Computed values

SiCl* → Cl* + Si* on the Si-terminated C54-TiSi2(111) surface by harmonic transition-state theory on rev-vdW-DF2 (remark: this method missed its lab check on barriers; the surface itself rearranges) → log10 of the reverse rate constant in s⁻¹ at 300 °C, per site at unit coverages 9.5